Simulation summary

| formula | space group | system | functional | remark | computed occupied-unoccupied gap [eV] |
|---|---|---|---|---|---|
| In$_8$PAs$_3$Sb$_4$ | #6 | neutral As on the In site (site 8 of 8), 32-atom supercell | HSE06 hybrid DFT | - | 0.113 |
| BaMnF$_4$ (barium manganese fluoride) | #36 | Ni incorporated on the Mn sublattice, 1 out of 4 | GGA-PBEsol | not the ground state | 0.079 |